First-principles data

With B3LYP-D4/C-PCM, we obtain for the fourth transition state in the aqueous oxidation of the Si-H bond of SiH2(NH2)-H (a cluster model of hydrogen-rich nitride or polysilazane) by HO2⁻ (3 further explicit waters, etchant at 1 mol/L, multistep oxidation; at this point: H-O forms, Si-H breaks and O-O breaks) a d(Si–H) for the bond to the leaving group of 1.618 angstrom and an absolute value of the imaginary frequency of 741 cm⁻¹.
Calculations on the gas-phase insertion SiH(N(CH3)2)3 + SiCl2 → CH3N(CH3)Si(N(CH3)2)(SiHCl2)N(CH3)CH3 with ωB97X-D3(BJ) yield a distance between the Si and H atoms of the reacting bond in the first reactant of 1.49 angstrom, a Si–H Mayer bond order in the first reactant (reacting bond) of 0.97 and a Hirshfeld charge of Si in the first reactant of 0.41 e.